Computed values

r2SCAN meta-GGA run on SrY2Al9 in R-3m, Ba substituting for Sr, 1 in 4 finished: density of states within about 0.4 eV of the Fermi level = 0.419 states/eV per atom
SOGGA run on trigonal ScHf2N3(10-10) surface in P-3m1, 11.0 Å film (remark: doubtful: it includes the strain energy of another functional's geometry) finished: surface energy = 3.42 J/m2
DFT (PBEsol) run on PbGe5SSe5 in Pm finished: calculated band gap = 0.00 eV
HSE06 hybrid DFT run on monoclinic MnPt2Pd6 in C2/m (remark: not the ground state) finished: density of states within about 0.4 eV of the Fermi level = 0.507 states/eV per atom, spin polarisation near the Fermi level = -44.07 %, largest spin moment on one atom = 4.390 μB
r2SCAN+D3(BJ) run on trigonal Li2IrBr6 in P-31m finished: volume = 24.6 Å³/atom
DFT (PBEsol) run on Zr2Ir2SiGe in Pmn21 finished: volume = 16.1 Å³/atom
DFT (PBEsol) run on PtAg, (110) film, about 8 Å thick ({100} on the underlying cubic axes), with Au for the outermost Ag finished: density of states within about 0.2 eV of the Fermi level = 0.777 states/eV per atom
SOGGA run on orthorhombic Sc2Pt4AlGe in Amm2, Ni on the Pt site (next to 1 Al, 2 Ge, 4 Pt and 4 Sc), 1 in 12 finished: density of states within about 0.4 eV of the Fermi level = 0.326 states/eV per atom
DFT (PBEsol) run on trigonal Rh2NiIn3(10-10) surface in P-3m1, 3.9 Å film finished: surface energy = 1.40 J/m2
HSE06 hybrid DFT run on monoclinic Mg2CdSe3(010) surface in Cc, 12.7 Å film finished: surface energy = 0.41 J/m2
r2SCAN meta-GGA run on orthorhombic ordered Ba0.75Sr0.25Se0.75Te0.25 in Immm finished: elastic Debye temperature = 213.9 K
r2SCAN+rVV10 run on tetragonal CaNi2SiAs(100) surface in I4mm, 7.9 Å film (remark: doubtful: it includes the strain energy of another functional's geometry) finished: surface energy = 1.49 J/m2
r2SCAN meta-GGA run on tetragonal ZrTiGe(001) surface in I4/mmm, 14.8 Å film finished: work function = 3.18 eV
HSE06 hybrid DFT run on rhombohedral Ta2NbAg6 in R-3m finished: volume = 17.2 Å³/atom
TASK run on BiSeI in P21/m, sheet, 2 layers finished: ionization energy = 6.38 eV; vs experiment: BiSeI (Pnma): ionisation energy 6.3 eV (approximate; BiOI contamination observed on sample surface)
PET-MAD-S 1.6 (machine-learned potential) run on tetragonal LaTiSb2(100) surface in P4/nmm, 12.7 Å film finished: surface energy = 1.02 J/m2
r2SCAN meta-GGA run on NbPt4Pd2, (110) film, about 11 Å thick (on the ordered crystal's own axes), with Ni for the outermost Pd finished: work function = 5.19 eV
r2SCAN+D3(BJ)-ATM run on monoclinic InGa2TeSe2 in Cm, sheet, 2 layers finished: cleavage energy = 0.24 J/m2
PBEsol+DMFT run on Co2AuTe4 in I41/amd, neutral Te-on-Au antisite, 28-atom cell finished: largest lasting moment of a d shell in the paramagnet = 0.099 μB, largest instantaneous moment of a d shell = 1.325 μB
r2SCAN+rVV10 run on monoclinic SrAgCrSe3 in P2_1/m finished: largest spin moment on one atom = 3.087 μB
DFT (PBEsol) run on triclinic Cu8GaAl2(100) surface in P-1, 3.5 Å film finished: surface energy = 1.81 J/m2
r2SCAN meta-GGA run on orthorhombic Ra2AuO3(001) surface in Immm, 20.1 Å film finished: density of states within about 0.2 eV of the Fermi level = 0.068 states/eV per atom
HSE06 hybrid DFT run on double perovskite La2NiTiO6 finished: volume = 12.1 Å³/atom
r2SCAN meta-GGA run on Ir3CuZn4 in I4/mmm finished: lattice constant a = 4.228 Å, lattice constant c = 11.91 Å
DFT-LDA run on orthorhombic TaWSe3Te in Imm2, neutral Se-site vacancy (site 2 of 3), 24-atom cell, from the pure elements (remark: doubtful: it includes the strain energy of another functional's geometry) finished: formation energy = 3.66 eV
HSE06 hybrid DFT run on Cd3Zn3S4Se2 in P-4m2, neutral Zn vacancy (next to 2 S and 2 Se), 24-atom cell (remark: doubtful: the moment doesn't fit the electron count, so bands are partly filled on this k-mesh) finished: calculated widest gap near the Fermi level = 1.556 eV, calculated gap between filled and empty levels = 0.000 eV, net spin moment of the cell = 1 μB, largest spin moment on one atom = 0.365 μB
HSE06 hybrid DFT run on tetragonal AgTaO3(101) surface, 6.4 Å film finished: calculated band gap = 3.65 eV
DFT-LDA run on rhombohedral ZnInAsSe in R3m (remark: doubtful: it includes the strain energy of another functional's geometry) finished: formation energy = -0.35 eV/atom
r2SCAN meta-GGA run on monoclinic Ti2V3C4(001) surface in C2/m, 12.7 Å film finished: mean distance to the nearest neighbour = 2.009 Å, distance between the film's outermost nuclei = 11.15 Å, shortest distance between two atoms = 1.964 Å
HISS run on Sr2Ni4GeSi in P-3m1 finished: density of states within about 0.2 eV of the Fermi level = 0.428 states/eV per atom
HSE06+D3(BJ) run on orthorhombic InAsS3 in Pnma, Bi on the As site, 1 in 8 finished: calculated widest gap near the Fermi level = 1.571 eV, calculated gap between filled and empty levels = 1.571 eV
MACE-MPA-0 (machine-learned potential) run on monoclinic Sr2Ir3O8 in C2/m, N on the O site (site 3 of 3), 1 in 16 finished: substitution energy = 3.12 eV